## an extra Ni atom in amorphous La2O3, Fermi level at mid-gap
PBEsol on r2SCAN geometries results
remark: not checked against measurements; a learned potential made the glass
energetically favoured charge state: 1 e

## amorphous In-Zn-O with In:Zn = 1:1, In atom (bonded to 4 O; 3.84 Å from the defect) at an O vacancy with one H 2.0 Å away (charge -1; as H on metal; the missing O was bonded to 3 In and 1 Zn; the metals nearest to the vacant site are Zn at 1.5 Å, In at 2.0 Å, In at 2.3 Å, In at 2.8 Å and In at 3.0 Å)
LAK on r2SCAN geometries results
remark: such values missed their lab check, which had only other elements; a learned potential made the glass; it may ionize in a larger cell; metals trap two of the electrons, and in HSE06 such forms are almost never as stable as charge +1
nuclear quadrupole interaction constant C_Q(¹¹⁵In): 313 MHz